{"compound": "In7AlAs8", "space_group": "F-43m", "method": "HSE06 with spin-orbit coupling where it matters, over all directions", "conduction-band effective mass [m0]": 0.05}